First-principles data

At the LDA level, wz-Al0.67Sc0.33N with a cation-site Y concentration of 4.17% (stress-free, one quasi-random Al30Sc16Y2N48 cell, single domain) (remark: not checked against measurements) shows a stress-form piezoelectric constant (e33) of 2.98 C m⁻², a stress-form piezoelectric constant (e31) of -0.83 C m⁻², a stress-form piezoelectric constant (e15) of -0.26 C m⁻² and an e31,f of -3.23 C m⁻². According to r2SCAN+rVV10, wurtzite AlN with Zn on 8.33% of the cation sites and Hf on 8.33% of the cation sites ((0001) film at -3% biaxial strain, one quasi-random Al40Zn4Hf4N48 cell, single domain) (remark: not checked against measurements) has a stress-form piezoelectric constant (e33) of 1.24 C m⁻², a stress-form piezoelectric constant (e31) of -0.83 C m⁻², a stress-form piezoelectric constant (e15) of -0.55 C m⁻² and an e31,f of -1.21 C m⁻². At the r2SCAN level, polar orthorhombic (Pca21) ZrO2 with Gd on 12.5% of the cation sites and compensating vacancies on 3.12% of the O sites ((111) film at 0% biaxial strain, one quasi-random Zr28Gd4O62 cell, single domain, axis 1 the long one and 3 along the polarization as counted from fluorite) (remark: not checked against measurements; a more distorted form of the stress-free polar phase is lower; functionals disagree widely) shows a stress-form piezoelectric constant (e33) of -0.80 C m⁻². According to r2SCAN, vacancy-compensated Ba-doped Pca2₁ ZrO2, Ba on 6.25% of cation sites and vacancies on 3.12% of O sites ((111) film at -2% biaxial strain, one quasi-random Zr30Ba2O62 cell, single domain, axis 1 the long one and 3 along the polarization as counted from fluorite) (remark: not checked against measurements) has a stress-form piezoelectric constant (e33) of -2.26 C m⁻², a stress-form piezoelectric constant (e31) of -1.43 C m⁻², a stress-form piezoelectric constant (e32) of -2.81 C m⁻², a stress-form piezoelectric constant (e15) of -0.29 C m⁻² and a stress-form piezoelectric constant (e24) of 0.59 C m⁻². According to r2SCAN+rVV10, polar orthorhombic (Pca21) ZrO2 with Se on 6.25% of the anion sites (stress-free, Zr32O60Se4 cell, single domain, axis 1 the long one and 3 along the polarization as counted from fluorite) (remark: not checked against measurements) has a stress-form piezoelectric constant (e33) of -2.01 C m⁻², a stress-form piezoelectric constant (e31) of -1.37 C m⁻², a stress-form piezoelectric constant (e32) of -1.22 C m⁻², a stress-form piezoelectric constant (e15) of -0.15 C m⁻² and a stress-form piezoelectric constant (e24) of 0.29 C m⁻². At the LDA level, wurtzite AlN co-doped with Zn (16.7% of cation sites) and Si (16.7% of cation sites) ((0001) film at -1% biaxial strain, one quasi-random Al32Zn8Si8N48 cell, single domain) (remark: not checked against measurements) shows a stress-form piezoelectric constant (e33) of 1.16 C m⁻², a stress-form piezoelectric constant (e31) of -0.66 C m⁻², a stress-form piezoelectric constant (e15) of -0.43 C m⁻² and an e31,f of -0.98 C m⁻². At the LDA level, HfO2 (Pca2₁) doped with Ti at 12.5% of the cation sublattice (stress-free, one quasi-random Hf28Ti4O64 cell, single domain, axis 1 the long one and 3 along the polarization as counted from fluorite) (remark: not checked against measurements; functionals disagree widely) shows a stress-form piezoelectric constant (e33) of -1.57 C m⁻². According to LDA, wurtzite GaN co-doped with Li (2.08% of cation sites) and Ti (4.17% of cation sites) (stress-free, one quasi-random Ga45Ti2LiN48 cell, single domain) (remark: not checked against measurements) has a stress-form piezoelectric constant (e33) of 0.87 C m⁻², a stress-form piezoelectric constant (e31) of -0.45 C m⁻², a stress-form piezoelectric constant (e15) of -0.30 C m⁻² and an e31,f of -0.69 C m⁻². At the r2SCAN+rVV10 level, wurtzite AlN with Zr on 6.25% of the cation sites and compensating vacancies on 2.08% of the cation sites ((0001) film at 0% biaxial strain, one quasi-random Al44Zr3N48 cell, single domain) (remark: not checked against measurements) shows a stress-form piezoelectric constant (e33) of 2.09 C m⁻², a stress-form piezoelectric constant (e31) of -0.62 C m⁻², a stress-form piezoelectric constant (e15) of -0.28 C m⁻² and an e31,f of -1.35 C m⁻². According to LDA, vacancy-compensated Ca-doped Pca2₁ ZrO2, Ca on 3.12% of cation sites and vacancies on 1.56% of O sites ((001) film at +3% biaxial strain, one quasi-random Zr31CaO63 cell, single domain, axis 1 the long one and 3 along the polarization as counted from fluorite) (remark: not checked against measurements) has a stress-form piezoelectric constant (e33) of -2.43 C m⁻², a stress-form piezoelectric constant (e31) of -2.73 C m⁻², a stress-form piezoelectric constant (e32) of -2.16 C m⁻², a stress-form piezoelectric constant (e15) of -0.56 C m⁻² and a stress-form piezoelectric constant (e24) of 0.49 C m⁻². At the r2SCAN level, vacancy-compensated Al-doped Pca2₁ Hf0.5Zr0.5O2, Al on 6.25% of cation sites and vacancies on 1.56% of O sites ((001) film at -3% biaxial strain, one quasi-random Hf15Zr15Al2O63 cell, single domain, axis 1 the long one and 3 along the polarization as counted from fluorite) (remark: not checked against measurements) shows a stress-form piezoelectric constant (e33) of -0.14 C m⁻², a stress-form piezoelectric constant (e31) of -0.59 C m⁻², a stress-form piezoelectric constant (e32) of -1.58 C m⁻², a stress-form piezoelectric constant (e15) of -0.02 C m⁻² and a stress-form piezoelectric constant (e24) of 1.01 C m⁻². At the LDA level, Hf0.5Zr0.5O2 (Pca2₁) doped with Si at 3.12% of the cation sublattice (stress-free, one quasi-random Zr16Hf15SiO64 cell, single domain, axis 1 the long one and 3 along the polarization as counted from fluorite) (remark: not checked against measurements) shows a stress-form piezoelectric constant (e33) of -1.45 C m⁻², a stress-form piezoelectric constant (e31) of -1.18 C m⁻², a stress-form piezoelectric constant (e32) of -1.48 C m⁻², a stress-form piezoelectric constant (e15) of -0.12 C m⁻² and a stress-form piezoelectric constant (e24) of 0.77 C m⁻². According to LDA, wz-Zn0.67Mg0.33O with La and compensating vacancies on 8.33% and 4.17% of the cation lattice sites, respectively (stress-free, one quasi-random Zn26Mg16La4O48 cell, single domain) (remark: not checked against measurements) has a stress-form piezoelectric constant (e33) of 1.48 C m⁻², a stress-form piezoelectric constant (e31) of -0.69 C m⁻², a stress-form piezoelectric constant (e15) of -0.82 C m⁻² and an e31,f of -1.53 C m⁻². According to HSE06, wz-ZnO with Al and compensating vacancies on 8.33% and 4.17% of the cation lattice sites, respectively (stress-free, one quasi-random Zn42Al4O48 cell, single domain) (remark: not checked against measurements) has a stress-form piezoelectric constant (e33) of 1.17 C m⁻², a stress-form piezoelectric constant (e31) of -0.53 C m⁻², a stress-form piezoelectric constant (e15) of -0.41 C m⁻² and an e31,f of -1.07 C m⁻². According to LDA, vacancy-compensated Mg-doped Pca2₁ ZrO2, Mg on 3.12% of cation sites and vacancies on 1.56% of O sites ((111) film at +2% biaxial strain, one quasi-random Zr31MgO63 cell, single domain, axis 1 the long one and 3 along the polarization as counted from fluorite) (remark: not checked against measurements) has a stress-form piezoelectric constant (e33) of -1.17 C m⁻², a stress-form piezoelectric constant (e31) of -0.79 C m⁻², a stress-form piezoelectric constant (e32) of -1.65 C m⁻², a stress-form piezoelectric constant (e15) of -0.09 C m⁻² and a stress-form piezoelectric constant (e24) of 1.09 C m⁻². At the HSE06 level, wurtzite Al0.67Sc0.33N with Si on 6.25% of the cation sites and compensating vacancies on 2.08% of the cation sites (stress-free, one quasi-random Al28Sc16Si3N48 cell, single domain) (remark: not checked against measurements) shows a stress-form piezoelectric constant (e33) of 2.38 C m⁻², a stress-form piezoelectric constant (e31) of -0.62 C m⁻², a stress-form piezoelectric constant (e15) of -0.30 C m⁻² and an e31,f of -2.07 C m⁻².